DFT (r2SCAN) run on tetragonal Y5Pt2Ag (I4/mcm) finished: magnetisation = 0.039 T, spin polarisation at Fermi level = -2 %
DFT (r2SCAN) run on monoclinic Ti3Ta2C4 (C2/m) finished: shear modulus = 155 GPa, Young's modulus = 381 GPa, Poisson ratio = 0.23, density = 8.84 g/cm³, hydrostatic bulk modulus = 233 GPa, universal anisotropy index = 0.14
DFT (r2SCAN) run on monoclinic Sr2Cu2S3 (C2/m) finished: bulk over shear modulus = 3.84, longitudinal sound speed = 4.31 km/s, transverse sound speed = 1.89 km/s, mean sound speed = 2.14 km/s, Debye temperature = 232 K, minimum lattice thermal conductivity = 0.60 W/(m K)
DFT (r2SCAN) run on orthorhombic Ba2Au3As (Fmmm) finished: elastic constant (C44) = 16.9 GPa, elastic constant (C55) = 20.7 GPa, elastic constant (C66) = 19.8 GPa
r²SCAN+rVV10 shifted to the HSE06 gap run on monoclinic ordered Cs1.5Li0.5ThS3 (C2/m) finished: refractive index at long wavelengths = 2.14, electronic permittivity = 4.58, refractive index at 589 nm = 2.23, birefringence at long wavelengths = 0.052, birefringence at 589 nm = 0.067, Abbe number = 16
DFT (r2SCAN) run on AgZn (Cmmm) finished: interband ε2 (0.5 eV) = 22, interband ε2 (0.75 eV) = 8.7, interband ε2 (1 eV) = 4.5, interband ε2 (1.25 eV) = 4.9, interband ε2 (1.5 eV) = 4.3, interband ε2 (2 eV) = 8.1
r²SCAN+rVV10 run on monoclinic Cs3Y2BiTe6 (C2/m) finished: volume = 39 Å³/atom
DFT (r2SCAN) run on orthorhombic Sr4ZnGa3 (Imm2) finished: plasma frequency = 2.67 eV, rms Fermi velocity = 3.06 ×10⁵ m/s, resistivity times mean free path = 22.3 ×10⁻¹⁶ Ω m², lowest plasma frequency = 1.96 eV, highest plasma frequency = 2.98 eV, resistivity times mean free path along best axis = 18.0 ×10⁻¹⁶ Ω m²
DFT (r2SCAN) run on cubic MnNi4In (F-43m) finished: site moments (Mn) = 3.98 μB, site moments (Ni) = 0.49 μB, site moments (In) = -0.04 μB
DFT (r2SCAN) run on monoclinic Hf4Mo2Ga3C3 (C2/c) finished: plasma frequency = 2.53 eV, rms Fermi velocity = 3.73 ×10⁵ m/s, resistivity times mean free path = 30.4 ×10⁻¹⁶ Ω m², lowest plasma frequency = 1.82 eV, highest plasma frequency = 3.10 eV, resistivity times mean free path along best axis = 21.2 ×10⁻¹⁶ Ω m²
DFT (r2SCAN) run on rhombohedral CaYAsS (R3m) finished: gap slope with pressure = -51.4 meV/GPa, calculated gap slope with log volume = 3.40 eV, calculated least direct gap slope with log volume = 2.63 eV, hydrostatic bulk modulus = 66.2 GPa
DFT (r2SCAN) run on half-Heusler VRuSb (F-43m) finished: elastic constant (C11) = 256 GPa, elastic constant (C12) = 136 GPa, elastic constant (C44) = 50.3 GPa